With DFT-PBE, we obtain for Sc2InAlN4 (Cmmm) a lowest q = 0 optical phonon frequency ν_opt (minus sign if imaginary) of 132.3 cm-1.